Simulation summary

nitrogen-vacancy–hydrogen complex near the interface of SiO2-capped polar GaN, distance from interface 1 3.9 Å, within GaN, (0001) Ga-face in contact with SiO2 | r2SCAN (remark: one site in one model; the passivant doesn't stay bonded at the defect; the same calculation in HSE06 missed its lab check) | Fermi level position above the GaN VBM where the stable charge state changes between +2 and 0 1.55 eV